Calculated properties

detailed balance with unit sticking on optB88-vdW//rev-vdW-DF2 predicts that CH2CHCCH/Ni2Al3(10-11) (Al-terminated) (remark: the same calculation in rev-vdW-DF2 missed its lab check on binding energies) has a log10 k_des(200 °C) in s⁻¹ of -19.3, a log10 k_des(300 °C) in s⁻¹ of -12.6 and a log10 k_des(400 °C) in s⁻¹ of -7.9.
detailed balance with unit sticking on optB88-vdW//rev-vdW-DF2 predicts that NH3 adsorbed on Rh(100) (remark: the same calculation in rev-vdW-DF2 missed its lab check on binding energies) has a log10 k_des(200 °C) in s⁻¹ of 3.6, a log10 k_des(300 °C) in s⁻¹ of 5.5 and a log10 k_des(400 °C) in s⁻¹ of 6.8.
detailed balance with unit sticking on RPBE//rev-vdW-DF2 predicts that AlCpI2 adsorbed on Al/Cu-terminated θ-CuAl2(101) (remark: the same calculation in rev-vdW-DF2 missed its lab check on binding energies) has a log10 k_des(200 °C) in s⁻¹ of 11.5, a log10 k_des(300 °C) in s⁻¹ of 12.5 and a log10 k_des(400 °C) in s⁻¹ of 13.1.
detailed balance with unit sticking on r²SCAN+rVV10//rev-vdW-DF2 predicts that CO2/NiAl(100) (Al-terminated) (remark: the same calculation in rev-vdW-DF2 missed its lab check on binding energies) has a log10 k_des(200 °C) in s⁻¹ of -8.8, a log10 k_des(300 °C) in s⁻¹ of -4.4 and a log10 k_des(400 °C) in s⁻¹ of -1.3.
detailed balance with unit sticking on rev-vdW-DF2 gives NO adsorbed on Al/Ru-terminated RuAl(110) (remark: this method missed its lab check on binding energies) a log10 k_des(200 °C) in s⁻¹ of -13.5, a log10 k_des(300 °C) in s⁻¹ of -8.4 and a log10 k_des(400 °C) in s⁻¹ of -4.8.
detailed balance with unit sticking on RPBE//rev-vdW-DF2 gives AlCl3 adsorbed on Al/Cu-terminated η2-CuAl(001) (axes b < c < a) (remark: the same calculation in rev-vdW-DF2 missed its lab check on binding energies) a log10 k_des(200 °C) in s⁻¹ of 2.2, a log10 k_des(300 °C) in s⁻¹ of 4.6 and a log10 k_des(400 °C) in s⁻¹ of 6.3.